We ran r2SCAN+rVV10 on Ba3Ni2Sr (space group C2/m, monoclinic) and found that its mean Bader basin volume (Ba) is 47.8 Å³, its mean Bader basin volume (Sr) is 44.5 Å³ and its mean Bader basin volume (Ni) is 29.6 Å³.

When NpO6SrV (space group P312, trigonal) is calculated with r2SCAN+U, the energy above hull is 133 meV/atom and the density is 5.97 g/cm³.

We ran r2SCAN on AuCa8Ga2 (space group C2/m, monoclinic) and found that its elastic constant (C44) is 25.2 GPa, its elastic constant (C55) is 11.6 GPa, its elastic constant (C66) is 24.4 GPa, its elastic constant (C15) is -5.8 GPa, its elastic constant (C25) is -0.2 GPa and its elastic constant (C35) is -2.2 GPa.

When K2NiSe4V (space group Fddd, orthorhombic) is calculated with r2SCAN+rVV10, the distance to the next valence band of its spin is 0.09 eV.

When La3NpRb3S8 (space group R-3m, rhombohedral) is calculated with r2SCAN+rVV10, the quadrupole coupling size (La) is 40.5 MHz and the highest NQR line (La) is 8.63 MHz.

We ran r2SCAN on CuFeNi3 (space group P21/m, monoclinic) and found that its nearest neighbours (Fe–Ni) is 2.45 Å, its nearest neighbours (Ni–Ni) is 2.47 Å and its nearest neighbours (Ni–Cu) is 2.48 Å.

When Ca2InSn2 (space group P4/mbm, tetragonal) is calculated with r2SCAN, the wavelength (dip in reflectance) is 690 nm and the reflectance (dip in reflectance) is 49 %.

We ran r2SCAN+rVV10 on AlBi4Sr4 (space group P42/nmc, tetragonal) and found that its mean Bader charge (Sr) is 1.39 e, its mean Bader charge (Al) is 1.27 e and its mean Bader charge (Bi) is -1.71 e.